compound; space group; system; functional; Drude plasma frequency [eV]
TaGe; Pnma, no. 62; -; r2SCAN, from the optical spectrum; 4.07
Ga2Co3Ta; P-3m1, no. 164; -; r2SCAN, from the optical spectrum; 2.18
kotulskite (palladium monotelluride); -; -; r2SCAN, from the optical spectrum; 5.77
Al3Ti5C; P63/mcm, no. 193; wavelength: 633, thickness: 10; PBEsol, from the optical spectrum; 3.26
BiLaSb; Cmce, no. 64; -; r2SCAN+rVV10, from the optical spectrum; 3.85
Sn2LiTe3; P-3m1, no. 164; -; r2SCAN+rVV10, from the optical spectrum; 3.34
In5ZnO8; F-43m, no. 216; -; r2SCAN, from the optical spectrum; 3.04
ThGe2 (thorium digermanide); Cmcm, no. 63; -; r2SCAN, from the optical spectrum; 3.40
Sr3Pd2Au3; P-62m; -; r2SCAN, from the optical spectrum; 4.44
Sb4PTe7; P-3m1, no. 164; -; r2SCAN, from the optical spectrum; 2.34
Sc5Sb4S; I4/mmm, no. 139; -; r2SCAN, from the optical spectrum; 2.75
C15b Cu5Zr; -; -; r2SCAN, from the optical spectrum; 4.07
NbTi3C4; Cmmm, no. 65; -; r2SCAN, from the optical spectrum; 5.17
KPtIn6; P4/mmm; -; r2SCAN, from the optical spectrum; 5.12
Ni4Sc4Ge7; I4/mmm, no. 139; -; r2SCAN, from the optical spectrum; 2.39
A15 CoV3; -; -; r2SCAN, from the optical spectrum; 3.51